* θ-Al$_{2}$O$_{3}$ (#12), nitrogen dopant on an oxygen site (NO), charge 0, spin 1/2, on the O site with 3 Al at a mean 1.79 Å, about Cs symmetry, nucleus: Al with 5 O at 1.88 to 2.02 Å and 1 N at 1.91 Å, 1.91 Å from the atom with the most spin: hybrid DFT (HSE06) (remark: the isotropic part lacks core polarization) aluminum-27 A-tensor principal value closest to zero -27.7 MHz, intermediate-magnitude principal component of A(²⁷Al) -29.7 MHz, largest-magnitude principal value of the ²⁷Al hyperfine tensor -30.3 MHz
* aluminum nitride AlN, phosphorus dopant on a nitrogen site (PN), charge +1, spin 1/2, about C3v symmetry, nucleus: Al with 3 N at 1.85 Å and 1 P at 2.42 Å, 2.42 Å from the atom with the most spin: hybrid DFT (HSE06) (remark: the isotropic part lacks core polarization) aluminum-27 A-tensor principal value closest to zero -17.9 MHz, intermediate-magnitude principal component of A(²⁷Al) -46.0 MHz, largest-magnitude principal value of the ²⁷Al hyperfine tensor -46.0 MHz